Calculations on the Nb_Ti defect in In5Ti2 (#127) (1 out of 8) with PBEsol yield a substitution energy E_sub of 0.30 eV.
Calculations on the Cs_Rb defect in MgNaRb2F6 (#139) (1 out of 6) with r2SCAN yield a substitution energy E_sub of 0.10 eV.
With r2SCAN, we obtain for Cu substituting for Al in hcp Al (P63/mmc) (1 in 36) a substitution energy E_sub of -0.04 eV.
Calculations on B substituting for C (site 2 of 3) in Zr8C5N3 (R-3m) (1 in 10) with PBEsol yield a substitution energy E_sub of 0.89 eV.
Calculations on the Si_As defect (9-fold site) in Pd6CaAs4 (#187) (1 out of 12) with PBEsol yield a substitution energy E_sub of -1.08 eV.
Calculations on the W_Ta defect in Ta2HfK3O9 (#164) (1 out of 6) with PET-OMAD-S (machine-learned potential) yield a substitution energy E_sub of 0.04 eV.
With PET-OMat-S+D3(BJ) (machine-learned potential), we obtain for the Cd_Sc defect in BiScO4 (#65) (1 out of 4) a substitution energy E_sub of 8.21 eV.
With LDA, we obtain for the Pb_Mg defect in Ni2LaMgAs2 (#12) (1 out of 4) (remark: doubtful: it includes the strain energy of another functional's geometry) a substitution energy E_sub of 2.48 eV.
Calculations on the Sc_Zr defect in ordered BaZr0.5Ti0.5O3 (#225) (1 out of 4) with r2SCAN yield a substitution energy E_sub of 2.43 eV.
With r²SCAN+SOC, we obtain for the As_Si defect in V3C2Si (#194) (1 out of 8) a substitution energy E_sub of 0.37 eV.
Calculations on the Sb_Sn defect in SnHfMg4O8 (#216) (1 out of 4) with r2SCAN (remark: doubtful) yield a substitution energy E_sub of 1.82 eV.
Calculations on bismuth at the iridium position in orthorhombic Ir1 Si1 Ta1 (Pnma) (sublattice concentration 1/8) with PBEsol yield a substitution energy E_sub of 6.63 eV.
Calculations on the P_Te defect (next to 1 Cd and 3 Hg) in ordered Cd0.75Hg0.25S0.5Te0.5 (#160) (1 out of 8) with r²SCAN+D3(BJ) (remark: doubtful: it includes the strain energy of another functional's geometry) yield a substitution energy E_sub of 0.86 eV.
Calculations on the Y_Sc defect in ZnAu2Sc (#225) (1 out of 8) with LDA+SOC yield a substitution energy E_sub of 0.11 eV.
With PET-OMat-S (machine-learned potential), we obtain for the Sb_As defect (site 2 of 2) in Y8GeAs4S3 (#166) (1 out of 8) a substitution energy E_sub of 1.21 eV.
Calculations on the Ca_La defect in fergusonite lanthanum niobate (#15) (1 out of 4) with r2SCAN yield a substitution energy E_sub of 4.39 eV.
With LDA, we obtain for the As_Se defect (site 2 of 4) in TlSbSe2 (#1) (1 out of 24) (remark: doubtful: it includes the strain energy of another functional's geometry) a substitution energy E_sub of 1.50 eV.
Calculations on the Hg_Al defect in AlCu6Mg (#187) (1 out of 6) with r2SCAN yield a substitution energy E_sub of 1.34 eV.
With PBEsol, we obtain for the Al_Ga defect (7-fold site) in Ga2Ba4O (#11) (1 out of 8) a substitution energy E_sub of 0.49 eV.
With r2SCAN, we obtain for the P_Sn defect in stannite-type CZTS (1 out of 4) a substitution energy E_sub of 1.95 eV.
With HSE06, we obtain for the N_O defect (site 2 of 3) in V2HfSrO8 (#12) (1 out of 32) a substitution energy E_sub of 5.39 eV.
With r2SCAN, we obtain for the Mg_Mn defect in MnAl (manganese aluminum) (#221) (1 out of 16) a substitution energy E_sub of 0.97 eV.
Calculations on the Cd_Cu defect in CuPt2S4 (#10) (1 out of 4) with rev-vdW-DF2 (remark: doubtful: it includes the strain energy of another functional's geometry) yield a substitution energy E_sub of 0.27 eV.
Calculations on the Be_Ni defect in rhombohedral nickel carbide (1 out of 24) with r2SCAN yield a substitution energy E_sub of 0.14 eV.